DFT results

## O(2×2)/Ru(0001) surface with hcp-site O at 1/4 ML coverage, Ru atom (bonded to 8 C) of intact adsorbed RuCpEt(CO)2, coverage 0.99 per nm²
PBEsol ΔSCF on r2SCAN+rVV10 geometries results
remark: its lab check passed, but had no case like this; at best metastable, as a reacted form is lower; less sure for a transition metal in a compound
core-level Ru 3d5/2 binding energy (from the Fermi level, calibrated to one measured line): 280.60 eV
core-level Ru 3d5/2 binding-energy shift (relative to the substrate's own line): 0.61 eV